Computed values

r2SCAN predicts that pseudocubic Si$_{3}$P$_{4}$ (P$\bar{4}$3m, #215) has a C44 of 78.20 GPa, a Voigt-Reuss-Hill Poisson ratio ν$_{VRH}$ of 0.188, an aggregate compressional wave velocity V$_{P}$ of 7.852 km s⁻¹, a polycrystalline transverse sound velocity of 4.868 km s⁻¹ and a θ$_{D}$ from elastic constants of 602.1 K.
SevenNet-l3i5 (machine-learned potential) predicts that Al7 As3 Sb4 (R3m, #160) has a C44 of 19.29 GPa, a Voigt-Reuss-Hill Poisson ratio ν$_{VRH}$ of 0.327, an empirical Vickers hardness estimate of 3.224 GPa, an aggregate compressional wave velocity V$_{P}$ of 4.609 km s⁻¹, a polycrystalline transverse sound velocity of 2.338 km s⁻¹ and a θ$_{D}$ from elastic constants of 258.9 K.